First-principles data

With r2SCAN+rVV10, we obtain for PdBr2F in C2 a ρ of 4.96 g/cm^3, an energy relative to competing phases of 65 meV atom⁻¹ and a cohesive energy of the solid of 2.74 eV/atom.
With r2SCAN, we obtain for Zn<sub>2</sub>Ir<sub>3</sub>Ge in P-3m1, trigonal a ρ of 15.83 g/cm^3, a cohesive energy of the solid of 4.95 eV/atom and a Fermi-level density of states of 0.18 per eV per atom.
With r2SCAN, we obtain for ScTiNbO6 in P42 a ρ of 4.55 g/cm^3, an energy relative to competing phases of 33 meV atom⁻¹ and a cohesive energy of the solid of 6.89 eV/atom.
With r2SCAN, we obtain for CdTi<sub>2</sub>C in P6<sub>3</sub>/mmc, hexagonal a ρ of 6.13 g/cm^3, an energy relative to competing phases of 14 meV atom⁻¹, a cohesive energy of the solid of 5.14 eV/atom and a Fermi-level density of states of 0.46 per eV per atom.